Measurements on Ti (P6/mmm) find a = 4.625, c = 2.813 Å (ω). Measurements on Ti (hexagonal, P63/mmc) find a density of 4.54 g/cm³. With DFT-PBEsol, we obtain for omega-phase titanium a density of 4.850 g cm⁻³, an average nearest-neighbour interatomic distance of 2.666 Å, an a-axis length of 4.506 Å, a cell length c of 2.796 Å and a shortest Ti–X distance (X any atom) of 2.602 Å.

Calculations on ZnSiN2 (space group R3m) (+1.6% biaxial strain in the (0001) plane) with DFT-PBEsol (remark: without LO-TO splitting) yield an ω_max(Γ) of 978 cm-1.